InB₃N₂As₂ (Amm2, #38) / MACE-MPA-0 (machine-learned potential) / lowest optical phonon at the zone centre (negative if imaginary) 63.80 cm⁻¹
SrTiSb (I4/mmm, #139) / PBEsol / lowest optical phonon at the zone centre (negative if imaginary) 80.96 cm⁻¹
LiCu₃O₂ (P2, #3) / r²SCAN / lowest optical phonon at the zone centre (negative if imaginary) 53.22 cm⁻¹
ZrHf₂S₂Se₄ (C2, #5) / r2SCAN+rVV10 / lowest optical phonon at the zone centre (negative if imaginary) 57.44 cm⁻¹
ordered HfSe₁.₅Te₀.₅ (Cm, #8), at 8 GPa / rVV10 / lowest optical phonon at the zone centre (negative if imaginary) 62.60 cm⁻¹
ordered Mg₀.₄Cd₀.₆S₀.₄Se₀.₆ (R3m, #160) / r²SCAN / lowest optical phonon at the zone centre (negative if imaginary) 26.13 cm⁻¹ / mean electronic relative permittivity 5.187 / long-wavelength refractive index (mean over directions) 2.277
CsTlCaBrI₃ (Imm2, #44) / MACE-MPA-0 (machine-learned potential) / lowest optical phonon at the zone centre (negative if imaginary) -25.99 cm⁻¹
Zr₃NbN₂ (Amm2, #38) / PET-MAD-S 1.6 (machine-learned potential) / lowest optical phonon at the zone centre (negative if imaginary) 82.25 cm⁻¹
RhZn2Al6 (P-62m) / HISS / lowest optical phonon at the zone centre (negative if imaginary) 84.94 cm⁻¹
SrAg₅Ga (I4̄m2, #119) / SevenNet-l3i5 (machine-learned potential) / lowest optical phonon at the zone centre (negative if imaginary) 27.01 cm⁻¹
ScGeIO₆ (P312, #149), on the lattice of ScPbIO6 / HISS / lowest optical phonon at the zone centre (negative if imaginary) -168.5 cm⁻¹
In3Ga2P3As2 (Imm2), +2% biaxial strain in the (001) plane / HSE06 / lowest optical phonon at the zone centre (negative if imaginary) 54.58 cm⁻¹